Calculated properties

## BiGaAu$_6$ (P4/mmm, no. 123)
r²SCAN results
formation energy: -0.02 eV per atom

## Pd$_2$La$_2$Sb (P4/mbm, no. 127)
r²SCAN results
formation energy: -1.05 eV per atom

## AlRh$_2$Ca$_2$ (C2/c, no. 15)
r²SCAN results
formation energy: -0.67 eV per atom

## BiHP$_4$O$_{12}$ (P$\bar{1}$, no. 2)
r²SCAN results
formation energy: -2.10 eV per atom